- BiNbLi2O6 (R3), Zr dopant on a Bi site (ZrBi), 1-in-4 replacement: LDA calculated largest gap near E_F 1.812 eV, calculated E_LUMO − E_HOMO 0.000 eV
- Zr3CN (R-3), neutral C self-interstitial (C(i)), relative to the pure elements, supercell of 30 atoms: PET-OMat-S (machine-learned potential) energy of formation -1.33 eV
- rock-salt KI, (001) slab, film 17.5 angstroms in thickness: LDA (remark: doubtful: it includes the strain energy of another functional's geometry) surface energy σ 0.15 J/m^2; vs expt.: surface energy = 0.139 J/m² ((001) face, extrapolated to 0 K, cleavage or contact angle)
- AlGa3N2P2 (Cm), (010) slab, film 3.5 angstroms in thickness: GGA-PBEsol conduction band minimum below the vacuum level 3.36 eV
- GaAlO3 (R-3), (11-20) surface, 7.4 Å film: revPBE+D3(BJ) conduction band minimum below the vacuum level 4.68 eV
- Ga3PAs2 (Imm2), (100) surface, 8.0 Å film: PBE0@PBE calculated minimum direct band gap 2.686 eV
- SnPbO2 (I-4m2), neutral Pb vacancy defect (VPb), relative to the pure elements, supercell of 32 atoms: rVV10 energy of formation 2.72 eV
- Sc4S3Se3, neutral S vacancy defect (VS) (3-fold site) in a sheet, periodic cell with 20 atoms: WC (remark: doubtful) net μ_spin per cell 0.225 μ_B, maximum site-projected spin moment 0.106 μ_B